Calculations on near-interface oxygen vacancy in a-SiO$_2$/a-InGaZnO$_4$ (at a depth of 0.8 Å in amorphous InGaZnO$_4$ from interface 1, with 1 Ga, 1 In and 1 Si nearest neighbors) with HISS (remark: one site in one model; one charge is only metastable; the glass itself may hold the carrier; a lower structure may be missing; the same calculation in HSE06 missed its lab check) yield an E$_t$ − E$_v$ (+2/+1), a-InGaZnO$_4$ of 4.48 eV and an E$_t$ − E$_v$ (+2/0), a-InGaZnO$_4$ of 3.87 eV.

Calculations on an O vacancy with 2 of its neighboring O swapped for 2 N, near the a-Al$_2$O$_3$/a-InGaZnO$_4$ interface (a-InGaZnO$_4$ side of interface 2, d = 0.7 Å) with r2SCAN meta-GGA (remark: one site in one model; the glass itself may hold the carrier; the defect moves or rebonds away from this site; includes a wider rearrangement of the stack; an unsure charge correction; the same calculation in HSE06 missed its lab check) yield an E$_t$ − E$_v$ (+4/+1), a-InGaZnO$_4$ of 1.20 eV and an E$_t$ − E$_v$ (+4/0), a-InGaZnO$_4$ of 1.21 eV.